formula & system & method & remark & result \\
\hline
MeCHO adsorbed on Mo(110), with half a layer of O in threefold hollows (2×1) & non-dissociative adsorption, θ = 0.89 nm⁻² & r2SCAN+rVV10 & - & total Bader charge summed over the adsorbate atoms, net of nuclear charge -0.71 e; work function change upon adsorption -0.27 eV \\
Si2H6 adsorbed on Si-terminated NiSi2(111) precovered with 3.3 acac per nm² & 1.54 nm² cell, acac: acetylacetonate & rev-vdW-DF2 & - & q_Bader(ads) 0.00 e; adsorption-induced work function change 0.13 eV; highest harmonic vibrational frequency of the adsorbate 2176 1/cm \\
CH₃O adsorbed on the Ni (111) facet & - & rev-vdW-DF2 & - & q_Bader(ads) -0.49 e; ΔΦ (after minus before adsorption) at one adsorbate per 0.85 nm² -0.67 eV; highest harmonic vibrational frequency of the adsorbate 3016 1/cm \\
SiHBr₂ adsorbed on the (110) facet of Mo₃Si with Si as the terminating layer & - & rev-vdW-DF2 & - & q_Bader(ads) -0.40 e; ΔΦ (after minus before adsorption) at one adsorbate per 1.35 nm² 0.10 eV; highest harmonic vibrational frequency of the adsorbate 2080 1/cm \\
CH₃C(O)NCH adsorbed on the Cu (111) facet & - & rev-vdW-DF2 & - & q_Bader(ads) -0.68 e; ΔΦ (after minus before adsorption) at one adsorbate per 0.9 nm² -0.99 eV; highest harmonic vibrational frequency of the adsorbate 3070 1/cm \\
TMCS/Ru(0001) adsorption system with a bare substrate surface & non-dissociative adsorption, θ = 0.99 nm⁻² & r2SCAN+rVV10 & at best metastable, as a reacted form is lower in r2SCAN+rVV10 & total Bader charge summed over the adsorbate atoms, net of nuclear charge 0.01 e; work function change upon adsorption -1.32 eV \\
enolic acetylacetone molecule adsorbed on a clean TiN(100) slab & non-dissociative adsorption, θ = 0.86 nm⁻² & r2SCAN+rVV10 & - & total Bader charge summed over the adsorbate atoms, net of nuclear charge -1.18 e; work function change upon adsorption 0.40 eV \\
Sn(NMe2)4 adsorbed on amorphous Si3N4 with 4.3 NH2 and 4.3 NH per nm² & coverage 0.86 per nm², intact & r2SCAN+rVV10 & partly dissociated, with a bond stretched by over 18%; one small patch, and a learned potential made the glass; the surface is metastable, as it has a lower form; a bond of the surface opens & total Bader charge summed over the adsorbate atoms, net of nuclear charge -0.12 e; ΔE_vac on adsorption -0.16 eV \\
Rh(PF₃)₃ adsorbed on the Rh (111) facet & - & rev-vdW-DF2 & a bond is so stretched that an adsorbate may be little more than its pieces; some starts fell apart, so it may be short-lived & q_Bader(ads) -0.05 e; ΔΦ (after minus before adsorption) at one adsorbate per 1.57 nm² 0.27 eV; highest harmonic vibrational frequency of the adsorbate 835 1/cm \\
CH₃CHCH adsorbate on (021)-oriented C49 TiSi₂ terminated by its Si plane (lattice constants a < c < b) & - & rev-vdW-DF2 & - & q_Bader(ads) -0.80 e; ΔΦ (after minus before adsorption) at one adsorbate per 1.36 nm² -0.43 eV; highest harmonic vibrational frequency of the adsorbate 3034 1/cm \\
CH3C(CH)O adsorbed on Ir(111) & - & rev-vdW-DF2 & - & q_Bader(ads) -0.35 e; ΔΦ (after minus before adsorption) at one adsorbate per 1.03 nm² -0.95 eV; highest harmonic vibrational frequency of the adsorbate 3061 1/cm \\
SiMe4 adsorbed on Si0.5Ge0.5(100)-(2×1), with one H on each dimer atom & non-dissociative adsorption, θ = 0.82 nm⁻² & r2SCAN+rVV10 & one random arrangement of the alloy & total Bader charge summed over the adsorbate atoms, net of nuclear charge -0.02 e; ΔE_vac on adsorption -0.05 eV \\
Ta(NH3)F3 adsorbed on N-terminated ε-TaN(10-11) & - & rev-vdW-DF2 & - & q_Bader(ads) 0.19 e; ΔΦ (after minus before adsorption) at one adsorbate per 1.12 nm² -0.25 eV; highest harmonic vibrational frequency of the adsorbate 3439 1/cm \\
Hf(OiPr)4 adsorbed on dried amorphous SiO2, with strained, exposed Si and 1.4 free OH per nm² & non-dissociative adsorption, θ = 0.34 nm⁻² & r2SCAN+rVV10 & one small patch, and a learned potential made the glass; the surface is metastable, as it has a lower form; at best metastable, as a reacted form is lower in r2SCAN+rVV10 & total Bader charge summed over the adsorbate atoms, net of nuclear charge -0.01 e; ΔE_vac on adsorption -0.93 eV \\
MeOH adsorbed on bare Ge(100), with buckled dimers (p(2×2)) & coverage 0.78 per nm², intact & r2SCAN+rVV10 & - & total Bader charge summed over the adsorbate atoms, net of nuclear charge 0.04 e; ΔE_vac on adsorption -0.51 eV \\
atomic H adsorbed on diamond(100)-(2×1), with one H on each dimer atom & surface concentration 0.99E14 cm-2 & r2SCAN+rVV10 & - & total Bader charge summed over the adsorbate atoms, net of nuclear charge -0.02 e; ΔE_vac on adsorption 0.09 eV; absolute Hirshfeld spin moment of the adsorbate 0.83 μB \\
CH₃C(CH₂)NCHC adsorbed on the (111) facet of CoSi₂ with Si as the terminating layer & - & rev-vdW-DF2 & - & q_Bader(ads) -1.82 e; ΔΦ (after minus before adsorption) at one adsorbate per 1.12 nm² -1.15 eV; highest harmonic vibrational frequency of the adsorbate 3060 1/cm \\
CCHCHCHC on the Al/Ni-terminated (110) surface of NiAl at an initial O coverage of 8.5 atoms nm⁻² & A = 0.94 nm² & rev-vdW-DF2 & the layer rearranges into a higher form than its reference, and a lower one may exist & q_Bader(ads) -2.14 e; adsorption-induced work function change -0.69 eV; highest harmonic vibrational frequency of the adsorbate 3093 1/cm \\
Zr(CH3NCH2) adsorbed on Si-terminated ZrSi2(021) (axes c < a < b) & - & rev-vdW-DF2 & - & q_Bader(ads) 0.31 e; ΔΦ (after minus before adsorption) at one adsorbate per 0.92 nm² -0.78 eV; highest harmonic vibrational frequency of the adsorbate 2940 1/cm \\
CHF3 adsorbed on 4H-SiC(0001), with one H on each top Si atom & coverage 1.02 per nm², intact & r2SCAN+rVV10 & - & total Bader charge summed over the adsorbate atoms, net of nuclear charge -0.02 e; ΔE_vac on adsorption 0.31 eV \\
SiMe3(NMe2) adsorbed on a free monolayer of WS2 & non-dissociative adsorption, θ = 0.72 nm⁻² & r2SCAN+rVV10 & - & total Bader charge summed over the adsorbate atoms, net of nuclear charge 0.01 e; ΔE_vac on adsorption -0.19 eV \\
Mo(CH3NCH2) adsorbed on Mo/N-terminated β-Mo2N(001) & - & rev-vdW-DF2 & - & q_Bader(ads) -0.31 e; ΔΦ (after minus before adsorption) at one adsorbate per 1.08 nm² -0.37 eV; highest harmonic vibrational frequency of the adsorbate 2998 1/cm \\
CH3NCCH adsorbed on Al/Co-terminated CoAl(110) & - & rev-vdW-DF2 & - & q_Bader(ads) -1.71 e; ΔΦ (after minus before adsorption) at one adsorbate per 0.91 nm² -0.79 eV; highest harmonic vibrational frequency of the adsorbate 3023 1/cm \\
AlCl₃ adsorbed on fluorinated monoclinic HfO₂(001) with 7.6 bridging F per nm² & non-dissociative adsorption, θ = 0.95 nm⁻² & r2SCAN+rVV10 & one of several forms of this termination; the surface is metastable, as it has a lower form & total Bader charge summed over the adsorbate atoms, net of nuclear charge 0.13 e; ΔE_vac on adsorption 0.57 eV \\
SiI₂N(CH₃)₂ on Si-terminated tetragonal WSi₂(112) & - & rev-vdW-DF2 & - & q_Bader(ads) -0.48 e; ΔΦ (after minus before adsorption) at one adsorbate per 1.24 nm² -0.58 eV; highest harmonic vibrational frequency of the adsorbate 3048 1/cm \\
NH2 adsorbed on hydroxylated hexagonal La2O3(0001), with 10.0 OH per nm² & coverage 0.83 per nm², intact & r2SCAN+rVV10 & one of several forms of this termination; the surface is metastable, as it has a lower form & total Bader charge summed over the adsorbate atoms, net of nuclear charge -0.16 e; ΔE_vac on adsorption 0.20 eV; absolute Hirshfeld spin moment of the adsorbate 0.77 μB \\
Al(C2H5)Cp adsorbed on Al-terminated γ-TiAl(110) & - & rev-vdW-DF2 & some starts fell apart, so it may be short-lived & q_Bader(ads) -0.59 e; ΔΦ (after minus before adsorption) at one adsorbate per 1.37 nm² -0.40 eV; highest harmonic vibrational frequency of the adsorbate 3139 1/cm \\
cyclo[CH(SiI)CHCHCHCH]* on Si-terminated tetragonal MoSi₂(112) & - & rev-vdW-DF2 & - & q_Bader(ads) -1.17 e; ΔΦ (after minus before adsorption) at one adsorbate per 1.24 nm² -0.39 eV; highest harmonic vibrational frequency of the adsorbate 3105 1/cm \\
SiMe3(OH) adsorbed on bare Si(100), with buckled dimers (p(2×2)) & non-dissociative adsorption, θ = 0.85 nm⁻² & r2SCAN+rVV10 & at best metastable, as a reacted form is lower in r2SCAN+rVV10 & total Bader charge summed over the adsorbate atoms, net of nuclear charge -0.08 e; ΔE_vac on adsorption -1.17 eV \\
Al2Cl6 adsorbed on hydroxylated α-Al2O3(0001), with 15.3 bridging OH per nm² & coverage 0.73 per nm², intact & r2SCAN+rVV10 & partly dissociated, with a bond stretched by over 18% & total Bader charge summed over the adsorbate atoms, net of nuclear charge 0.07 e; ΔE_vac on adsorption 2.71 eV \\
amorphous Ta₂O₅ bearing 4.7 OH per nm², with adsorbed H₂O & non-dissociative adsorption, θ = 0.79 nm⁻² & r2SCAN+rVV10 & one small patch, and a learned potential made the glass; the surface is metastable, as it has a lower form & total Bader charge summed over the adsorbate atoms, net of nuclear charge 0.07 e; ΔE_vac on adsorption -0.02 eV \\
NF3 adsorbed on hydroxylated rutile SnO2(110), with 4.7 terminal OH and 4.7 bridging OH per nm² & coverage 0.78 per nm², intact & r2SCAN+rVV10 & - & total Bader charge summed over the adsorbate atoms, net of nuclear charge -0.02 e; ΔE_vac on adsorption 0.06 eV \\